Computed values

Ga2CoLi4 (R-3m) was studied in r²SCAN, where its volume equals 14.0 Å³/atom.